GGA-PBEsol predicts that AuCuAl₂O₄ (P6̄m2) has an electron effective mass of 0.67 m_e.
GGA-PBEsol gives SbTeS (C2/m) an electron effective mass of 0.27 m_e.
GLLB-SC gives GaBP₂ (P4̄m2) an electron effective mass of 0.26 m_e.
SCAN+rVV10 predicts that CsNbBr₆ (R3̄m) has an electron effective mass of 0.77 m_e.
GGA-PBEsol predicts that Zn3V2O8 (P-1) (remark: doubtful) has an electron effective mass of 2.55 m_e.
LDA gives Mg3BeP2N6 (P1) an electron effective mass of 0.57 m_e.
mTASK gives ordered PbCdS₀.₅Se₁.₅ (Pm) an electron effective mass of 0.21 m_e.
GGA-PBEsol predicts that Mg₄CdZnS₆ (P2/m) has an electron effective mass of 0.30 m_e.
r2SCAN+rVV10 predicts that Cs₂Ag₂TiSe₄ (C222) has an electron effective mass of 0.80 m_e.
WC predicts that AgAlTe2 (R-3m) (remark: doubtful: the gap is so narrow that the bands may be inverted) has an electron effective mass of 0.29 m_e.
HISS gives ordered Cd₀.₂₅Hg₀.₅Zn₀.₂₅S (Amm2) an electron effective mass of 0.15 m_e.
r2SCAN+rVV10 predicts that CaPbZr₂O₆ (Imm2) has an electron effective mass of 0.57 m_e.
GGA-PBEsol gives ordered Cs₂MgSn₀.₅Si₀.₅ (Amm2) an electron effective mass of 0.20 m_e.
r2SCAN+D4 gives ordered Mg₀.₅Cd₀.₂₅Zn₀.₂₅S (P4̄m2) an electron effective mass of 0.24 m_e.
GGA-PBEsol predicts that Sr₂PtTeO₆ (C2/m) has an electron effective mass of 0.71 m_e.
GGA-PBEsol predicts that Sr₂CaSnTeSe₃ (Pm) has an electron effective mass of 0.39 m_e.
r2SCAN+SOC gives Tl₂Ga₃P₃S₃ (Pm) an electron effective mass of 0.14 m_e.
LDA gives LiTiRuP (F4̄3m) an electron effective mass of 0.62 m_e.
GGA-PBEsol gives Na₃La₃S₃Te₂Se (Cm) (remark: doubtful) an electron effective mass of 0.62 m_e.
r²SCAN predicts that CsVCl₆ (R3̄) (remark: doubtful) has an electron effective mass of 2.74 m_e.
mTASK gives CdTiTeO₆ (P312) an electron effective mass of 0.66 m_e.
r²SCAN gives Al₃PAs₂ (P3m1) an electron effective mass of 0.38 m_e.
GGA-PBEsol predicts that AsSO₃F (P2₁/m) has an electron effective mass of 1.04 m_e.
HLE17 predicts that ordered MgBr₀.₅I₁.₅ (Pm) has an electron effective mass of 0.75 m_e.
r²SCAN gives LiSbSe2 (R-3m) an electron effective mass of 0.20 m_e.
GGA-PBEsol gives CaLaAsS (R3m) an electron effective mass of 0.29 m_e.
r2SCAN-L gives Li₄OCl₂ (I4/mmm) an electron effective mass of 0.58 m_e.
PBEsol+D3(BJ) predicts that AgCuAl₂O₄ (P6̄m2) has an electron effective mass of 0.69 m_e.
GGA-PBEsol predicts that Ca6SeTe3S2 (C2) (remark: doubtful) has an electron effective mass of 0.38 m_e.
HLE17 gives K₂NaH₃F₆ (C2/m) an electron effective mass of 0.70 m_e.
HSE predicts that ordered Cd₀.₄Zn₀.₆S₀.₈Se₀.₂ (I4̄m2) has an electron effective mass of 0.17 m_e.
GGA-PBEsol predicts that Ag₆P₂O₆SeS (R3) has an electron effective mass of 0.34 m_e.